Simulation summary

compound & system & theory & remark & ⁶⁷Zn C_Q [MHz] \\
\hline
InGaZnO$_{4}$ in the amorphous state & Zn atom (bonded to 5 O; 3.70 Å from the defect) at an O vacancy holding one H (charge +1; as H on metal; the missing O was bonded to 3 In and 1 Ga; nearest metals In at 2.1 Å, In at 2.2 Å, Ga at 2.3 Å, In at 2.3 Å and Ga at 3.3 Å) & LAK on r²SCAN geometries & such values missed their lab check; a learned potential made the glass & -8.8 \\